Computed values

We ran PBEsol on adsorbed atomic I on the (111) surface of Cu (Fm-3m) (unreconstructed, with the B step (close-packed, with a triangular microfacet), on the vicinal (332) surface with terraces 11.7 Å wide, one I per 7.6 Å of step, with I in the terrace's middle, in an hcp hollow, bonded to 3 Cu of the terrace) (remark: converged only to about 0.04 eV) and found that its work-function shift Δφ with respect to the clean surface is -0.15 eV.